With HSE06, as a correction to r2SCAN+rVV10, we obtain for rhombohedral Li₂TiBr₆ (0001) (No. 148) an ionisation energy by HSE06 of 7.72 eV and an electron affinity by HSE06 at the most stable face of 5.15 eV.